T-phase (P42/nmc) HfO$_2$ (100) film with 8 layers of metal ions and vacuum on both sides, indexed on a 3.6 × 3.6 × 5.2 Å cell, with 1 HF taken up on each face per 37 Å² cell
functional: PBEsol on r2SCAN+rVV10 geometries
remark: not checked against measurements; it may have no barrier to the lower form; only metastable
surface energy γ (mean of both faces, relative to the crystal and free HF at 0 K): 0.4 J/m^2
relative energy (references: bulk monoclinic P21/c and free HF, 0 K): 260.1 meV per cation

M-phase (P21/c) ZrO$_2$ ($\bar{1}$11) film with 8 layers of metal ions and vacuum on both sides, bare
functional: r2SCAN+rVV10
remark: not checked against measurements
surface energy γ (mean of both faces): 1.4 J/m^2
relative energy ΔE referenced to monoclinic P21/c bulk: 235.8 meV per cation
magnitude of the vacuum-level step across the film: 0.00 eV